Crystal  Space group  Case  Method  Result
tetragonal MnCo3Ga4  P4/mmm  uniaxial [001] strain of +1%  PBEsol+SOC  calculated Eg 0.00 eV
monoclinic RbTl2InBr4  P2/m  -  PBEsol  bulk modulus B0 19 GPa
orthorhombic Rb2Mg3GeP4  C222  -  DD-r²SCANH  calculated Eg 2.07 eV
tetragonal LaPtSi  I4_1md  (001) plane strained biaxially by -1%  r²SCAN+SOC  mean atomic volume 21.9 Å^3/atom